Simulation summary

With DFT-PBEsol, we obtain for MgPb2SnSe4 (space group C2/m) (remark: without LO-TO splitting) a highest optical phonon frequency at Γ of 198 cm⁻¹. With DFT-r2SCAN, we obtain for GaAl2B2P2N3 (space group Cm) an average distance from N to the nearest atom of 1.681 Å and an average distance from P to the nearest atom of 1.962 Å.